* Cs2SrMgBi2 [#115]: hybrid DFT (HSE06) stiffness matrix element C33 22.87 GPa, stiffness matrix element C44 5.84 GPa, Voigt-Reuss-Hill Poisson ratio ν_VRH 0.270, longitudinal acoustic velocity (polycrystalline average) 2.352 km/s, isotropic aggregate V_S 1.321 km/s, Debye temperature from elastic wave velocities 123.6 K
* ZrCu2Al [#194]: DFT (PBEsol) stiffness matrix element C33 247.6 GPa, stiffness matrix element C44 72.49 GPa, Voigt-Reuss-Hill Poisson ratio ν_VRH 0.273, longitudinal acoustic velocity (polycrystalline average) 5.966 km/s, isotropic aggregate V_S 3.336 km/s, Debye temperature from elastic wave velocities 448.1 K
* ordered Ba2LaAl0.5In0.5O [#139]: DFT (PBEsol) stiffness matrix element C33 86.22 GPa, stiffness matrix element C44 27.73 GPa, Voigt-Reuss-Hill Poisson ratio ν_VRH 0.276, longitudinal acoustic velocity (polycrystalline average) 3.661 km/s, isotropic aggregate V_S 2.037 km/s, Debye temperature from elastic wave velocities 220.2 K
* Mg2HfZn3 [#123]: hybrid DFT (HSE06) stiffness matrix element C33 80.76 GPa, stiffness matrix element C44 64.67 GPa, Voigt-Reuss-Hill Poisson ratio ν_VRH 0.251, longitudinal acoustic velocity (polycrystalline average) 4.241 km/s, isotropic aggregate V_S 2.444 km/s, Debye temperature from elastic wave velocities 309.0 K